crystal & system & theory & remark & isotropic ¹⁷⁷Hf hyperfine coupling a [MHz] & axial ¹⁷⁷Hf hyperfine coupling b (A∥ = a + 2b) [MHz] \\
\hline
baddeleyite-type HfO$_{2}$ & point defect Al$_{Hf}$, charge 0, spin 1/2, about C1 symmetry, nucleus: Hf with 7 O at 2.03 to 2.29 Å, 2.29 Å from the atom with the most spin & r2SCAN on HSE06 geometries & a lower, rearranged state exists; the isotropic part lacks core polarization & -14.9 & -0.76 \\